r2SCAN meta-GGA predicts that Ta2ZrN(0 0 1) surface in P4/nmm, tetragonal has an adsorption energy of whole H2 in r2SCAN of -0.20 eV.
r2SCAN meta-GGA gives Sc4AsS3(0 0 1) surface in I4/mmm, tetragonal an adsorption energy of whole H2 in r2SCAN of -0.12 eV.
r2SCAN meta-GGA gives Y2Ge5(1 1 2) surface in Pmmn, orthorhombic an adsorption energy of whole H2 in r2SCAN of -0.23 eV.
r2SCAN meta-GGA predicts that Ta2ZrC3(1 0 3) surface in Immm, orthorhombic has an adsorption energy of whole H2 in r2SCAN of -0.17 eV.
r2SCAN meta-GGA predicts that M-Ta3LiO8(1 1 0) surface has an adsorption energy of whole H2 in r2SCAN of -0.18 eV.
r2SCAN meta-GGA predicts that Ir3La3O11(1 1 0) surface in Pn-3, cubic has an adsorption energy of whole H2 in r2SCAN of -0.81 eV.
r2SCAN meta-GGA predicts that Ti3Sc5N8(01-12) surface in R-3m, rhombohedral has an adsorption energy of whole H2 in r2SCAN of -0.10 eV.
r2SCAN meta-GGA gives α-Zn2BaAs2(0 0 1) surface in Pnma, orthorhombic an adsorption energy of whole H2 in r2SCAN of -0.09 eV.
r2SCAN meta-GGA predicts that the (100) surface of Zr4Cu2In5 in C2/m has an adsorption energy of whole H2 in r2SCAN of -0.17 eV.
r2SCAN meta-GGA gives Cr5AgS8(0 0 1) surface in P21/m, monoclinic an adsorption energy of whole H2 in r2SCAN of -0.29 eV.
r2SCAN meta-GGA predicts that sodium sulphite(10-10) surface in P-3, trigonal has an adsorption energy of whole H2 in r2SCAN of -0.11 eV.
r2SCAN meta-GGA gives the (0 1 1) face of 4BS (4BS) an adsorption energy of whole H2 in r2SCAN of -0.06 eV.